1. Ti₆FeZn₅ (space group Immm): r2SCAN Ti 3d orbital occupancy per atom 3.1, centre of gravity of the occupied Ti 3d states with respect to the Fermi energy -1.70 eV, Fe 3d orbital occupancy per atom 6.8, centre of gravity of the occupied Fe 3d states with respect to the Fermi energy -2.30 eV, Zn 3d orbital occupancy per atom 9.9, centre of gravity of the occupied Zn 3d states with respect to the Fermi energy -7.46 eV
2. Mg₈Ag₂Al (space group Imm2): r2SCAN Ag 4d orbital occupancy per atom 9.9, centre of gravity of the occupied Ag 4d states with respect to the Fermi energy -5.51 eV, Al 3p orbital occupancy per atom 3.9, centre of gravity of the occupied Al 3p states with respect to the Fermi energy -2.46 eV
3. K4YAc3O8 (space group R-3m): r2SCAN Ac 5f orbital occupancy per atom 0.5, VBM-referenced center of mass of the occupied Ac 5f partial DOS -1.12 eV, O 2p orbital occupancy per atom 4.9, VBM-referenced center of mass of the occupied O 2p partial DOS -1.18 eV
4. K₂Pa₂USe₆ (space group C2/m): r2SCAN+rVV10 K 3p orbital occupancy per atom 6.0, centre of gravity of the occupied K 3p states with respect to the Fermi energy -15.19 eV, Pa 6d orbital occupancy per atom 2.4, Pa 5f orbital occupancy per atom 1.9, centre of gravity of the occupied Pa 5f states with respect to the Fermi energy -1.05 eV, U 6d orbital occupancy per atom 2.0